{"compound": "Li2Sc2TeSe3", "space_group": "R3m", "method": "revPBE", "remark": "doubtful: the cell and its end members may not have kept one structure", "energy relative to the composition-weighted average of LiScTe2 and LiScSe2 in their R3m forms [meV atom⁻¹]": 15.17}